Calculated properties

Task: estimate the r2SCAN+rVV10 result for a Co substitutional on Bi in Bi2O2Se (space group #139) (on 1 of 10 sublattice sites).
Answer: M_tot per cell 2 μB and max. atomic spin moment m_s 1.683 μB

Task: estimate the r2SCAN+D4 result for a neutral Sb monovacancy (site 1 of 2) in Sr2Sb2O7 weberite (44-atom simulation cell).
Answer: M_tot per cell 5 μB and max. atomic spin moment m_s 0.934 μB